Calculated properties

| Crystal | System | Functional | Remark | Result |
|---|---|---|---|---|
| SiO₂/Si(001) stack compressed biaxially by 1.5% | Si atom (bonded to 3 Si at 2.34 to 2.40 Å; 3.5 Å from the defect's centre; 7.6 Å into the Si from the interface) at a Si vacancy (charge -1; spin moment 1 μB; 7.7 Å into the Si from the interface) in a stack | PBEsol ΔSCF on HSE06 geometries | atoms' shifts narrowly missed their lab check; one small model of the interface; the frozen core made Si's shifts 12% too large in test molecules; not converged with the cell's size | initial-state part of the Si 2p shift (relative to the mean line inside the Si without the defect) -0.44 eV |
| c-silicon | (Niᵢ–In(Si)) defect complex, charge +1, atom: Si with 1 Ni at 2.32 Å, 3 Si at 2.33 to 2.36 Å and 1 In at 2.73 Å, 2.3 Å from the defect | r2SCAN ΔSCF | such values missed their lab check; one k-point can split like atoms by about 0.3 eV; the frozen core may make Si's shifts 10 to 20% too large | initial-state part of the Si 2p shift (relative to the perfect crystal) 0.37 eV |